[HSE06+SOC] rock-salt YP (No. 225), electrons in the conduction band: 300 K Seebeck coefficient when doped to 1e+18 carriers per cubic centimeter = -9 uV/K, 300 K Seebeck coefficient when doped to 1e+19 carriers per cubic centimeter = -10 uV/K, 300 K Seebeck coefficient when doped to 1e+20 carriers per cubic centimeter = -14 uV/K, 300 K Seebeck coefficient when doped to 1e+21 carriers per cubic centimeter = -17 uV/K